Simulation summary

aluminium sulfide (C2/m, no. 12)
functional: MACE-MPA-0+D3(BJ) (machine-learned potential)
volume: 21.8 Å³ per atom